Simulation summary

* triclinic Pd5S2 (space group P-1, no. 2), manganese dopant on a palladium site (Mn(Pd)) (10-fold site), 1/20 substitution: DFT (PBEsol) (remark: doubtful: the average over energy may be far from the value at the Fermi level itself, and can even change the other way) electronic density of states near the Fermi level (within about 0.4 eV) 0.574 states/eV per atom
* monoclinic Al6As5Ga4P2Sb3 (space group C2, no. 5): DFT (r2SCAN) (remark: doubtful) average electron effective mass 0.15 m0
* MnAu3 (space group I4/mmm), (100) surface, 8.0 Å film: DFT-LDA (remark: doubtful: it includes the strain energy of another functional's geometry) surface energy γ 1.91 J m-2
* YPd3Ga4 (space group P4/mmm): hybrid DFT (HSE06) bulk modulus K 108 GPa